DFT results

According to scalar-relativistic r²SCAN, an isolated pair of neutral Ne and Ga atoms (lowest electronic state found, classical scattering by the repulsive part of the potential, Ne striking Ga at rest, by laboratory energy) (remark: not checked against measurements) has a nuclear stopping cross section at 129 eV of 121 eV Å², a nuclear stopping cross section at 387 eV of 214 eV Å², a nuclear stopping cross section at 1289 eV of 334 eV Å² and a nuclear stopping cross section at 3868 eV of 457 eV Å².
At the scalar-relativistic r²SCAN level, the Kr–I pair (neutral atoms, isolated) (lowest state found, repulsive part of V(R), classical collision of moving Kr with stationary I, lab-frame projectile energy) (remark: not checked against measurements) shows a nuclear stopping cross section at 166 eV of 452 eV Å², a nuclear stopping cross section at 498 eV of 818 eV Å², a nuclear stopping cross section at 1660 eV of 1470 eV Å² and a nuclear stopping cross section at 4981 eV of 2300 eV Å².